Ba4N2HI in R-3m by DFT-LDA => CBM effective mass 0.67 mₑ
K₂PtP₂ in Cmcm, No. 63 by r2SCAN meta-GGA (remark: doubtful) => CBM effective mass 0.86 mₑ
LiAgIn₂S₄ in I4̄, No. 82 by r2SCAN meta-GGA => CBM effective mass 0.23 mₑ
Sr₄PBiO in I4mm, No. 107 by r2SCAN-L => CBM effective mass 0.28 mₑ
Ga₂GeSe in I4̄2d, No. 122 by DFT (PBEsol) => CBM effective mass 0.02 mₑ
SbInO₃ in Pnma, No. 62 by HSE12 => CBM effective mass 0.66 mₑ
K₂HfH₆ in P6̄2m, No. 189 by BLYP => CBM effective mass 2.01 mₑ
InGa₂Al₂P₅ in Cm, No. 8 by r2SCAN meta-GGA (remark: doubtful) => CBM effective mass 0.38 mₑ
Ca₂SnTe₃ in Immm, No. 71 by DFT (PBEsol) => CBM effective mass 0.12 mₑ
Sr₂SnO₂SeS in Cm, No. 8 by r2SCAN meta-GGA => CBM effective mass 0.33 mₑ
Au₂MnZrSe₄ in Fmm2, No. 42 by r2SCAN meta-GGA (remark: doubtful) => CBM effective mass 0.32 mₑ
CsLiAuBi in Ama2, No. 40 by r2SCAN meta-GGA (remark: doubtful) => CBM effective mass 0.28 mₑ